DFT results

DFT-PBEsol gives randomly distributed Al_Ta substitutional defects in ditantalum nitride (space group P-3m1) (12.1 defects per 100 lattice sites, i.e. 18% of the Ta sublattice) a root-mean-square displacement of atoms from their ideal lattice positions of 0.07 Å and a largest principal strain against the perfect crystal at equal volume (in any cell, uncertain by up to 2 points) of 2.0 %.
DFT (r2SCAN) gives a Ga atom (neighbours O at 1.84, 1.85 and 1.86 Å; H at 1.54 Å; nearest metal Zn at 2.75 Å; 1.54 Å from the defect) at an O vacancy holding one H (charge -1; as H on metal; the missing O was bonded to 1 In, 1 Ga and 1 Zn; nearest metals In at 1.7 Å, Zn at 1.8 Å, Ga at 2.3 Å, In at 3.7 Å and In at 4.2 Å) in low-density amorphous InGaZnO4 (4.75 g/cm³) (remark: such values missed their lab check; a learned potential made the glass; metals trap two of the electrons, and in HSE06 such forms are almost never as stable as charge +1) a nuclear quadrupole coupling constant C_Q of ⁷¹Ga of -24.0 MHz and an electric field gradient asymmetry parameter of 0.62.
HSE06 ΔSCF on r2SCAN+rVV10 geometries gives a C atom (bonded to 2 H, C and Ru) of intact adsorbed (2,4-dimethylpentadienyl)(ethylcyclopentadienyl)ruthenium on (-111)-oriented monoclinic HfO2 after surface hydroxylation (2.3 × 10¹⁴ terminal and 2.3 × 10¹⁴ bridging OH groups/cm²) (θ = 0.76 nm⁻²) (remark: not checked against measurements) a core-level C 1s binding-energy shift (relative to C bonded to 2 H, C and Ru in gaseous Ru(EtCp)(dmpd)) of -0.11 eV.
r2SCAN+rVV10//rev-vdW-DF2 gives the reaction TaH3(Cp)* → TaH2(Cp)* + H* on N-terminated ε-TaN(10-11) (remark: this method puts whole depositions too far uphill) a surface reaction energy ΔE, each adsorbate in its own cell of -0.52 eV.
RPBE//rev-vdW-DF2 gives the reaction Ru(Cp)* + H* → Ru* + CpH* on Ru(10-11) (remark: this method puts whole depositions too far uphill) a surface reaction energy ΔE, each adsorbate in its own cell of 1.11 eV.
PBEsol on HSE06 geometries gives Mg on Si's site next to N on O's site in alpha-quartz SiO2 (space group P3221) (charge 0, spin 1/2, about C1 symmetry, nucleus: Mg with 3 O at 1.84 to 2.30 Å and 1 N at 2.10 Å, part of the defect, 2.1 Å from the atom with the most spin) an e²qQ/h for ²⁵Mg of -20.3 MHz and a net unpaired spin inside the atomic Voronoi polyhedron of 0.001 electrons.
ωB97M-V//ωB97X-D3(BJ) gives the gas-phase ligand exchange Ru(EtCp)2 + AlH3 → RuH(EtCp) + AlH2(EtCp) an Eckart tunneling correction factor for the highest transition state at 100 °C of 1, an Eckart tunneling correction factor for the highest transition state at 200 °C of 1, an Eckart tunneling correction factor for the highest transition state at 300 °C of 1 and an Eckart tunneling correction factor for the highest transition state at 400 °C of 1.
DFT (r2SCAN) predicts that an H atom (neighbours Zn at 1.90 Å (which has 4 O), In at 2.07 Å (5 O), In at 2.11 Å (5 O); nearest O at 2.57 and 2.65 Å) at an O vacancy holding two H (charge +2; as one H on metal and a hydroxyl; the missing O was bonded to 3 In and 1 Zn; nearest metals Zn at 1.9 Å, In at 2.1 Å, In at 2.2 Å, In at 2.4 Å and In at 3.6 Å) in amorphous In-Ga-Zn-O (In:Ga:Zn = 4:1:1) (remark: such values missed their lab check, which had only other elements; a learned potential made the glass) has a ²H quadrupole coupling constant C_Q of -0.017 MHz and an electric field gradient asymmetry parameter of 0.75.
HSE06 on r2SCAN geometries gives Si3Ge (P-4m2) doped to a level of 7.5×10²⁰/cm³ by replacing 2.08% of its Si with P (ordered alloy, periodic array of neutral dopants, site beside 4 Si, at the undoped r2SCAN lattice, site symmetry -42m, no spin-orbit coupling) (remark: this method missed its lab check; another form is close in energy, and other methods may prefer it) a c-axis optical effective mass of the undoped host at the same electron density in the rigid-band approximation of 0.414 m_0 and a Drude effective mass transverse to the c axis of the dopant-free host with the same number of electrons in rigid bands of 0.443 m_0.
r2SCAN+rVV10 gives the reaction Si-N + HBr → Si-Br + H-N of one molecule with one Si-N bond in non-crystalline SiCN hydrogenated to 39 at.% H (cell formula Si36N22C28H54) (at one 1.77 Å bond picked for a low transition state, with the attacked Si bonded to 1 H, 1 N and 2 C, and the leaving N to 1 H and 2 Si at angles of 114° and 121° to the bond, before the molecule comes) (remark: the glass is a bond-switching model) a Bader charge on the attacked Si atom of 2.83 e and a Bader charge on the leaving N atom of -1.95 e.
r2SCAN+rVV10 predicts that a shorted capacitor of polar (Pca21) Hf0.5Zr0.5O2 (001) between V-ended VN(111) electrodes (8 cation planes thick, ordered alloy, rock-salt VN strained to fit the film, abrupt single-domain model, polarization counted from cubic fluorite, planes counted from the interface that the polarization points away from) (remark: not checked against measurements) has a layer-averaged cation Bader charge (cation layer 1) of 2.35 e, a layer-averaged cation Bader charge (cation layer 2) of 2.67 e, a layer-averaged cation Bader charge (cation layer 3) of 2.67 e, a layer-averaged cation Bader charge (cation layer 4) of 2.67 e, a layer-averaged cation Bader charge (cation layer 5) of 2.67 e and a layer-averaged cation Bader charge (cation layer 6) of 2.67 e.
DLPNO-CCSD(T)/CBS//B3LYP-D4 plus ωB97M-V/SMD solvation predicts that the reaction of Si(OH)3-Cl with F⁻ in water that breaks the Si–Cl bond (plus 3 explicit H2O, etchant conc. 1 M, proceeding associatively) (remark: this method missed its lab check) has a Gibbs energy of activation at 25 °C taken as the largest increase from the reactants or any preceding minimum of 29.4 kJ/mol and a decadic logarithm of the Eyring–Polanyi rate per bond in s⁻¹ at 25 °C with etchant at 1 mol dm⁻³ of 7.6.
scalar-relativistic CCSD(T) predicts that a neutral Sc atom interacting with a neutral Bi atom in vacuum (lowest-lying state found, unrestricted orbitals) (remark: unlike r2SCAN's) has a number of spin-up minus spin-down electrons with the atoms 1.5 Å apart of 0.00.
r2SCAN+rVV10 predicts that Cu(100)-supported Mo6 cluster (putative global minimum, unreacted with the surface) (remark: this method missed its lab check; rests on an intact structure that is metastable against reacting with the surface; the program warned about an electronic state) has a detachment energy of one atom to an isolated adatom of 2.60 eV.
rev-vdW-DF2 gives surface decomposition of SiHBr* to SiBr* + H* on the Si termination of tetragonal-phase WSi2(112) (remark: this method missed its lab check; the surface itself rearranges; the barrier may be too low, as DFT didn't follow the whole path) a forward barrier Ea,fwd, referenced to the adsorbed reactant of 0.58 eV.
a collision-limit estimate on ωB97M-V//PBE0-D3(BJ) predicts that the gas-phase reaction CrO2Cl2 → CrOCl2 + O (remark: not checked against measurements; unsure, as CCSD(T) disagrees) has a log₁₀ of the upper-bound high-pressure-limit rate coefficient in s⁻¹ at 200 °C of -17.6, a log₁₀ of the upper-bound high-pressure-limit rate coefficient in s⁻¹ at 300 °C of -11.3 and a log₁₀ of the upper-bound high-pressure-limit rate coefficient in s⁻¹ at 400 °C of -6.9.
r2SCAN on r2SCAN+rVV10 geometries gives a Si atom (in Cl3Si; bonded to 3 Cl, and to Ni of the surface) of reacted SiCl4 (split into Cl3Si (on Al and Ni) and Cl (on Al and Ni)) on NiAl(110) (clean surface) (θ = 1.08 nm⁻²) (remark: other products may be lower) an atoms-in-molecules (AIM) charge on Si in the ground state of 2.00 e, a Bader atomic charge q(Si) in the core-hole final state, hole charge counted of 1.24 e and a number of electrons gained by the adsorbate on core-hole formation from Bader analysis, which overestimates the charge transfer of 1.05.
DFT (r2SCAN) predicts that Bi at a substitutional site complexed with a H interstitial (Bi_{Si}–H_{i}) in c-silicon (q = 0) (remark: such values missed their lab check; one k-point can split like atoms by about 0.3 eV; the frozen core may make Si's shifts 10 to 20% too large) has a Si 2p core-electron binding energy shift ΔCEBE referenced to defect-free bulk (initial-state model, mean of 3 atoms at a distance of 5.9 Å from the defect centre) of -0.14 eV.
RPA@PBEsol//r2SCAN+rVV10 gives H2O adsorbed on bare bixbyite Y2O3(111) (coverage 0.52 per nm², intact) (remark: not checked against measurements; at best metastable, as a reacted form is lower in r2SCAN+rVV10) an adsorption energy (negative if bound) of -0.87 eV.
HSE06 on r2SCAN geometries gives an O atom (bonded to 3 In and 1 Zn; 2.89 Å from the defect) at interstitial H (charge +1; as a hydroxyl; nearest metals Ga at 2.4 Å, In at 2.6 Å, Zn at 2.6 Å, Ga at 2.8 Å and In at 3.1 Å) in amorphous In-Ga-Zn-O (In:Ga:Zn = 3:2:1) (remark: such values missed their lab check; a learned potential made the glass) an oxygen-17 quadrupolar coupling C_Q of 1.54 MHz.
DFT (r2SCAN) gives S hopping between interstitial positions in tungsten (space group Im-3m) (remark: not checked against measurements; the barrier differs much at the rougher settings that chose the path) a migration barrier for 3D diffusion without ZPE correction of 0.21 eV and a zero-point-corrected energy barrier to three-dimensional migration of 0.19 eV.
LC-ωPBE-D3(BJ)/SMD//B3LYP-D4 with no outer waters predicts that the aqueous conversion of [In(C10H12N2O8)(H2O)2]⁻ (dodecahedral, singlet, ligand bound by 2 amine N and 4 carboxyl O) to [In(C10H12N2O8)]⁻ (octahedral, singlet, ligand bound by 2 amine N and 4 carboxyl O) (balanced by liquid water; ligand, in any protonation state: ethylenediaminetetraacetate) (remark: not checked against measurements) has a change in standard Gibbs free energy at 25 °C of -18.8 kJ/mol.
ωB97M-V//r2SCAN+rVV10 predicts that the reaction H* + H* → H2(g) (recombinative desorption) at an atom of a step's edge and a top atom bonded to it (Si-H and C-H) on stepped H-terminated 4H-SiC(000-1) surface with bilayer-high steps (lateral cell area of 2.62 nm²) (remark: not checked against measurements) has a reaction energy to the separated products of 3.06 eV, a ΔE_rxn (adsorbed products, before desorption) of 2.94 eV and an E_des of the gaseous product of 0.12 eV.
harmonic transition-state theory on RPBE//rev-vdW-DF2 predicts that the reaction Ti(CH3CH(CH3)O)(CH3C(CH3)O)* → Ti(CH3CH(CH3)O)* + CH3C(CH3)O* on Si-terminated C49-TiSi2(021) (axes a < c < b) (remark: the surface itself rearranges) has a log10(kf/s⁻¹) at 200 °C of 2.7, a log10(kf/s⁻¹) at 300 °C of 4.5, a log10(kf/s⁻¹) at 400 °C of 5.7 and a log₁₀(k_−1/s⁻¹), reverse step, per site with θ = 1 for each reacting adsorbate, T = 300 °C of 7.8.